{"compound": "CuSe2", "space_group": "Pnnm", "system": "(100) surface, 12.7 Å film", "method": "DFT-r2SCAN", "remark": "doubtful: it includes the strain energy of another functional's geometry", "surface energy [J/m²]": 0.48}
{"compound": "WZ AlAs (10-10)", "system": "thickness t = 6.9 Å", "method": "LAK", "remark": "doubtful: it includes the strain energy of another functional's geometry", "surface energy [J/m²]": 0.77}
{"compound": "In (001)", "space_group": "#225", "system": "thickness t = 21.1 Å", "method": "DFT-PBEsol", "surface energy [J/m²]": 0.48, "expt.": "In (I4/mmm): mean surface energy 0.674 J/m² (high temperature, near melting point)"}
{"compound": "Ta2O5 (010)", "space_group": "#59", "system": "thickness t = 13.0 Å", "method": "DFT-r2SCAN", "surface energy [J/m²]": 0.80}
{"compound": "NaAgCl2 (110)", "space_group": "#123", "system": "thickness t = 8.3 Å", "method": "DFT (LDA)", "remark": "doubtful: it includes the strain energy of another functional's geometry", "surface energy [J/m²]": 0.32}
{"compound": "ZrLi", "space_group": "P4/nmm", "system": "(100) surface, 6.0 Å film", "method": "DFT-PBEsol", "surface energy [J/m²]": 1.23}
{"compound": "CuPt-ordered InGaAs2 (11-20)", "system": "thickness t = 8.3 Å", "method": "SCAN", "remark": "doubtful: it includes the strain energy of another functional's geometry", "surface energy [J/m²]": 0.56}
{"compound": "SrCa5 (100)", "space_group": "#12", "system": "thickness t = 6.5 Å", "method": "DFT-PBEsol", "remark": "doubtful: it includes the strain energy of another functional's geometry", "surface energy [J/m²]": 0.56}
{"compound": "PtPd2Ni3Si3 (010)", "space_group": "#38", "system": "thickness t = 5.3 Å", "method": "DFT-PBEsol", "remark": "doubtful: it includes the strain energy of another functional's geometry", "surface energy [J/m²]": 2.13}
{"compound": "TiTaRu2 (110)", "space_group": "#123", "system": "thickness t = 4.3 Å", "method": "DFT-r2SCAN", "remark": "doubtful: it includes the strain energy of another functional's geometry", "surface energy [J/m²]": 2.33}
{"compound": "Mg3ZnO4 (11-20)", "space_group": "#166", "system": "thickness t = 6.0 Å", "method": "DFT-r2SCAN", "remark": "doubtful: it includes the strain energy of another functional's geometry", "surface energy [J/m²]": 2.20}
{"compound": "WCrGe2Si2 (010)", "space_group": "#38", "system": "thickness t = 4.6 Å", "method": "DFT-PBE", "remark": "doubtful", "surface energy [J/m²]": 1.70}
{"compound": "GaAl4P5 (11-20)", "space_group": "#160", "system": "thickness t = 5.8 Å", "method": "SCAN", "remark": "doubtful: it includes the strain energy of another functional's geometry", "surface energy [J/m²]": 1.10}
{"compound": "MgCd2SeTe2 (11-20)", "space_group": "#156", "system": "thickness t = 8.9 Å", "method": "DFT (LDA)", "remark": "doubtful: it includes the strain energy of another functional's geometry", "surface energy [J/m²]": 0.38}
{"compound": "wurtzite GaSb (10-10)", "system": "thickness t = 3.7 Å", "method": "DFT-PBEsol", "surface energy [J/m²]": 0.43}
{"compound": "RbLi2H3 (11-20)", "space_group": "#164", "system": "thickness t = 5.0 Å", "method": "DFT-PBE", "remark": "doubtful: the cells may differ in a second way, such as a distortion that only some of them made, so their differences needn't come from the stated change", "surface energy [J/m²]": -0.03}
{"compound": "AuCuSn2 (11-20)", "space_group": "#187", "system": "thickness t = 10.6 Å", "method": "DFT-r2SCAN", "remark": "doubtful: it includes the strain energy of another functional's geometry", "surface energy [J/m²]": 0.77}
{"compound": "beta-NiAl (110)", "system": "thickness t = 4.1 Å", "method": "DFT-PBEsol", "remark": "doubtful: it includes the strain energy of another functional's geometry", "surface energy [J/m²]": 1.90}
{"compound": "HfTaNbC3 (010)", "space_group": "#44", "system": "thickness t = 4.5 Å", "method": "rev-vdW-DF2", "remark": "doubtful: it includes the strain energy of another functional's geometry", "surface energy [J/m²]": 2.16}
{"compound": "CaCd2C3N6", "space_group": "C2/m", "system": "(010) surface, 5.3 Å film", "method": "DFT-PBEsol", "surface energy [J/m²]": 0.49}
{"compound": "B2 CuZn (110)", "system": "thickness t = 12.5 Å", "method": "DFT (LDA)", "remark": "doubtful: it includes the strain energy of another functional's geometry", "surface energy [J/m²]": 1.98}
{"compound": "HfTiN", "space_group": "Cmmm", "system": "(100) surface, 7.0 Å film", "method": "PET-OMat-S (machine-learned potential)", "surface energy [J/m²]": 1.90}
{"compound": "CsI (001)", "space_group": "#225", "system": "thickness t = 15.6 Å", "method": "DFT-r2SCAN", "surface energy [J/m²]": 0.08}
{"compound": "rock-salt InN (110)", "system": "thickness t = 9.8 Å", "method": "MACE-MPA-0 (machine-learned potential)", "surface energy [J/m²]": 1.46}